Computed values

Task: estimate the ωB97M-V//ωB97X-D3(BJ) result for the gas-phase ligand exchange Rh(EtCp)(cod) + AlCl3 → Rh(cod)Cl + Al(EtCp)Cl2 (cod: 1,5-cyclooctadiene) (remark: not checked against measurements).
Answer: TS enthalpy at 298 K relative to separated reactants (singlet pathway, step 1 of 2) -9.7 kJ/mol